Calculated properties

* isolated Al adatom on graphene under 1.5% biaxial tensile strain: transition-state theory on PBEsol with r2SCAN+rVV10's prefactor (remark: the same calculation in r2SCAN+rVV10 missed its lab check on barriers) Γ$_{hop}$ per path in the easiest direction at 25 °C 8.6e+09 s⁻¹, Γ$_{hop}$ per path in the easiest direction at 100 °C 2.6e+10 s⁻¹, Γ$_{hop}$ per path in the easiest direction at 250 °C 9.2e+10 s⁻¹
* one adsorbed Mg atom on the bare (100) surface of TiN: transition-state theory on RPBE with r2SCAN+rVV10's prefactor (remark: the same calculation in r2SCAN+rVV10 missed its lab check on barriers; the program warned about an electronic state; only a scale, as the barrier is under 3 kT) Γ$_{hop}$ per path in the easiest direction at 400 °C 6.9e+11 s⁻¹